1. delta′-NbN: rev-vdW-DF2 calculated bandgap 0.00 eV [lab value: NbN (δ, cubic, Fm-3m): band gap = 0 eV (a metal, no gap)]
2. monoclinic Cu₂HgSiSTe₃ in Cm, no. 8: HSE06 hybrid DFT calculated bandgap 0.92 eV